When Ag2HgSiS4(120) [Pmn2_1] is calculated with r2SCAN+rVV10 (remark: perhaps lowered by a distortion), the E_surf is 0.34 J/m2.
When RaAs8(100) [P-1] is calculated with DFT-r2SCAN, the E_surf is 0.44 J/m2.
We ran DFT (LDA) on Pd2HfIn(331) [Fm-3m] and found that its E_surf is 1.78 J/m2.
We ran DFT-r2SCAN on Y3Ge7(061) [Cmmm] and found that its E_surf is 0.70 J/m2.
We ran DFT-r2SCAN on Fe5Al6(001) [I4/mmm] and found that its E_surf is 1.47 J/m2.
When perrierite-type Sr4Ti5Si4O22(311) [C2/m] is calculated with DFT-r2SCAN, the E_surf is 1.15 J/m2.
We ran DFT-r2SCAN on Mg3In2Se6(11-23) [R3] and found that its E_surf is 0.48 J/m2.
When a (001) slab of shirokshinite (KNaMg2Si4O10F2) is calculated with DFT-PBEsol (remark: may be polar), the E_surf is 0.93 J/m2.
We ran DFT-r2SCAN on WMo(021) [Cmmm] and found that its E_surf is 3.72 J/m2.
We ran DFT-r2SCAN on Cd2SnSiN4(110) [Pmn2_1] and found that its E_surf is 1.43 J/m2.
When the (102) surface of Ga2GeS [I-42d] is calculated with DFT-r2SCAN, the E_surf is 0.72 J/m2.
We ran DFT-r2SCAN on AgGa3P2Se2(001) [P-4m2] (remark: may be polar) and found that its E_surf is 0.98 J/m2.
When the (210) surface of Pd2Ga [Pnma] is calculated with DFT-r2SCAN, the E_surf is 1.38 J/m2.
When HgZn4Se5(11-26) [R3m] is calculated with r2SCAN+rVV10 (remark: may be polar), the E_surf is 0.62 J/m2.
When Ca2HfO4(010) [Pbam] is calculated with DFT-r2SCAN, the E_surf is 1.33 J/m2.
We ran r2SCAN+rVV10 on In4As3P(331) [P-43m] (remark: may be polar) and found that its E_surf is 0.89 J/m2.
When the (100) surface of ZnAl5O8 [F-43m] is calculated with DFT-PBEsol (remark: perhaps lowered by a distortion), the E_surf is 0.53 J/m2.
When the (101) surface of RhAs [Pnma] is calculated with DFT-PBEsol, the E_surf is 1.04 J/m2.
When the (10-11) surface of Pd3Pb2Sb [P63/mmc] is calculated with r2SCAN+rVV10, the E_surf is 1.07 J/m2.
When the (101) surface of Ca3Ga2Ge2SiO12 [I41/acd] is calculated with DFT-r2SCAN, the E_surf is 1.57 J/m2.
When Zr3Te(121) [I-4] is calculated with DFT-r2SCAN, the E_surf is 1.36 J/m2.
When the (103) surface of GdPt2Si2 [P4/nmm] is calculated with r2SCAN+rVV10, the E_surf is 1.68 J/m2.
We ran DFT-r2SCAN on BaNd2ZnO5(111) [I4/mcm] and found that its E_surf is 1.15 J/m2.
We ran DFT-r2SCAN on Nb4V2Si5(251) [Ibam] and found that its E_surf is 2.38 J/m2.